First-principles data

PBEsol predicts that Si₂GeC in P-4m2 (remark: doubtful: the cell and its end members may not have kept one structure) has an enthalpy of mixing ΔH_mix from the F-43m end members SiGe and SiC of 405.4 meV/atom.

PET-OMat-S (machine-learned potential) predicts that Si₄GeC₃ in P-43m has an enthalpy of mixing ΔH_mix from the F-43m end members SiGe and SiC of 379.3 meV/atom.